Calculated properties

With r²SCAN+rVV10, we obtain for TlTaO$_2$I$_2$ (P4/mmm) a net magnetic moment μ of 0.00 Bohr magnetons per atom.

Calculations on GdLuS$_3$ (Pnma) with DFT (r2SCAN) (remark: the magnetic order is undecided) yield a net magnetic moment μ of 0.00 Bohr magnetons per atom.

Calculations on Cs$_2$PbSn (Pmmn) with r²SCAN+rVV10 yield a net magnetic moment μ of 0.00 Bohr magnetons per atom.

With r²SCAN0, we obtain for LiBeCl$_3$ (C222) a net magnetic moment μ of 0.00 Bohr magnetons per atom.